Simulation summary

Within DFT (PBE), tetragonal Ru2PtNi [P4/mmm, #123] (lattice parameters set to Fe2PtNi values) is found to have a net spin moment of 0.00 μB per atom.

orthorhombic VNbO4 [Cmmm, #65] (+3.6% biaxial (001) strain at constant perpendicular cell length) was studied in DFT (PBEsol), where its net spin moment equals 0.30 μB per atom.

Within DFT-LDA, orthorhombic Nb2WVO8 [Cmm2, #35] is found to have a net spin moment of 0.18 μB per atom.

monoclinic MoTa2VO8 [Cm, #8] (+1% (001) biaxial strain) was studied in DFT (r2SCAN), where its net spin moment equals 0.26 μB per atom.

Y2FeAlO6 [P4/mmm] (at 12 GPa) was studied in RPBE, where its net spin moment equals 0.21 μB per atom.

Within DFT (PBEsol), orthorhombic La4Mn3FeSi4 [Pmm2, #25] (+1.5% (001) biaxial strain) is found to have a net spin moment of 0.42 μB per atom.

Within WC, orthorhombic Fe3Co3Ni2 [Pmmm, #47] is found to have a net spin moment of 1.67 μB per atom.

trigonal ZnCu2SnO5 [P3m1, #156] was studied in rev-vdW-DF2, where its net spin moment equals 0.07 μB per atom.